- B19 TiPt [Pmma]: BEEF-vdW spin moment of Ti 0.00 μB
- pentatitanium trisilicide (Ti5Si3) [P6_3/mcm]: DFT-LDA spin moment of Ti 0.00 μB
- Ti4Ni2O [Fd-3m]: vdW-DF2 spin moment of Ti 0.16 μB, spin moment of Ni 0.09 μB
- Ti2Ga [P6_3/mmc]: vdW-DF-cx spin moment of Ti 0.00 μB
- half-Heusler TiNiSb: HSE06+D3 spin moment of Ti 0.66 μB
- B2 TiNi [Pm-3m]: revPBE+D3 spin moment of Ti 0.00 μB, spin moment of Ni 0.00 μB
- titanium(III) oxide chloride (TiOCl) [Pmmn]: LAK spin moment of Ti 0.67 μB
- half-Heusler TiCoSn: vdW-DF-cx spin moment of Ti 0.00 μB, spin moment of Co 0.00 μB